{"compound": "C-doped antipolar Pbca Hf0.5Zr0.5O2 (1.56% of anion sites) with charge-compensating vacancies on 1.56% of the O sites", "system": "relaxed lattice parameters and positions (zero stress), one Hf16Zr16CO62 SQS, no configurational averaging", "method": "HSE06 on r2SCAN+rVV10 geometries", "remark": "not checked against measurements", "highest filled level relative to the polar Pca21 phase's (aligned at the anions) [eV]": 0.17, "lowest empty level relative to the polar Pca21 phase's (aligned at the anions) [eV]": -0.13}
{"compound": "amorphous In-Zn oxide (In:Zn = 1:2)", "system": "O atom (bonded to 2 In and 2 Zn; 2.80 Å from the defect) at an O vacancy holding one H (charge +1; as H on metal; the missing O was bonded to 3 In and 2 Zn; nearest metals Zn at 1.9 Å, In at 2.1 Å, In at 2.5 Å, In at 2.7 Å and Zn at 2.7 Å)", "method": "LAK on r2SCAN geometries", "remark": "such values missed their lab check; a learned potential made the glass", "quadrupole coupling C_Q of ¹⁷O [MHz]": -2.20}